Compound, Space group, Case, Functional, "Distance between Pt and its closest neighboring atom at the core, charge 0 [angstrom]", Löwdin charge on Pt at the dislocation core in charge state 0 [e], "Distance r from the core center, most stable site, charge state 0 [angstrom]", Excess Voronoi cell volume in the defect-free core at its preferred segregation site (charge state 0) [%]
Ge, Fd3̄m, "Ge-site Pt at a perfect (undissociated) screw dislocation, Burgers vector 1/2⟨110⟩, line along ⟨110⟩, core structure: glide set, reconstructed with a double period, one defect per 16.1 Å of line", r2SCAN, 2.41, 0.33, 2.9, 5.4